At the r2SCAN level, Nb₂W₅ [R3̄m, rhombohedral] (biaxial ε∥ = +2%, (112̄0) plane) shows a DOS near EF (about ±0.2 eV) of 0.394 states/eV per atom, a ΔE vs. the undeformed cell of 16.76 meV atom⁻¹ and an average of the two in-plane principal stresses (tension taken as positive) of 7.951 GPa.

At the PBEsol level, PSc [P6̄m2, hexagonal] shows a DOS near EF (about ±0.2 eV) of 0.167 states/eV per atom and a ⟨vF⟩ of 4.268 10⁵ m/s.

At the HSE06 level, CN₄Nb₅ [R3̄m, rhombohedral] (at 10 GPa) shows a DOS near EF (about ±0.2 eV) of 0.370 states/eV per atom.

According to r2SCAN, AsIrLa [I4₁md, tetragonal] (remark: doubtful: the average over energy may be far from the value at the Fermi level itself, and can even change the other way) has a DOS near EF (about ±0.2 eV) of 0.537 states/eV per atom.

According to SG4, NiOZr₃ [Cmcm, orthorhombic] (remark: doubtful: the average over energy may be far from the value at the Fermi level itself, and can even change the other way) has a DOS near EF (about ±0.2 eV) of 0.697 states/eV per atom.

At the mBEEF level, Ge₂MoSi₄Ta₂ [C2, monoclinic] (at 9 GPa) shows a DOS near EF (about ±0.2 eV) of 0.307 states/eV per atom.

According to HSE12, A15 AuNb₃ has a DOS near EF (about ±0.2 eV) of 0.852 states/eV per atom.

At the rev-vdW-DF2 level, PSe₂Ti₂ [R3̄m, rhombohedral] shows a DOS near EF (about ±0.2 eV) of 0.424 states/eV per atom.

According to LDA, LaO₃Ti [P6₃/mmc, hexagonal] (remark: doubtful) has a DOS near EF (about ±0.2 eV) of 0.453 states/eV per atom.

According to BEEF-vdW, Fe₅NiPt₄ [P4/mmm, tetragonal] has a DOS near EF (about ±0.2 eV) of 0.669 states/eV per atom, a spin polarization ratio near the Fermi energy of -46.51 % and a max. atomic spin moment ms of 2.862 μ_B.

According to PBEsol, Ga₄MnRu₅ [P4/mmm, tetragonal] has a DOS near EF (about ±0.2 eV) of 0.732 states/eV per atom, a spin polarization ratio near the Fermi energy of 16.15 %, a G_Hill of 110.1 GPa, an isotropic Young's modulus in the Voigt–Reuss–Hill (VRH) scheme of 285.6 GPa, a C11 of 341.9 GPa and a C12 of 180.8 GPa.

According to PBEsol, HfTiSiGe [P21/m] has a DOS near EF (about ±0.2 eV) of 0.376 states/eV per atom.

At the r2SCAN level, ZrAl3-type Pd3In [I4/mmm] (+1.5% uniaxial strain along [001], other dimensions held) (remark: doubtful: the average over energy may be far from the value at the Fermi level itself, and can even change the other way) shows a DOS near EF (about ±0.2 eV) of 0.361 states/eV per atom.

According to r2SCAN, AgCa₂Ge₂ [C2/m, monoclinic] (same cell size and shape as Ca₂CuGe₂) has a DOS near EF (about ±0.2 eV) of 0.290 states/eV per atom.

According to PBEsol, Au₃Ti₂ [Cmcm, orthorhombic] has a DOS near EF (about ±0.2 eV) of 0.664 states/eV per atom, a spin polarization ratio near the Fermi energy of 28.78 % and a max. atomic spin moment ms of 0.451 μ_B.

At the r2SCAN level, CaInF6 [Fm-3m] (-3% biaxial strain in the (001) plane) (remark: doubtful: the average over energy may be far from the value at the Fermi level itself, and can even change the other way) shows a DOS near EF (about ±0.2 eV) of 1.796 states/eV per atom.